Simulation summary

rhombohedral AgBr2Rb [R-3m, No. 166]
functional: HSE06
E_form: -1.2 eV/atom

Ga7P3As3Sb [R3m]
functional: r2SCAN
E_form: -0.4 eV/atom